Calculated properties

Calculations on CaGaSiN3 in Cc, #9 with DFT-PBE yield a mean atomic volume of 12.3 Å3/atom. With DFT-r2SCAN, we obtain for Sr3LuAlO6 in R-3c, #167 a crystal density of 6.18 g/cm^3, an energy above the convex hull of competing phases of 35 meV/atom and a cohesive energy of the solid of 6.04 eV atom⁻¹.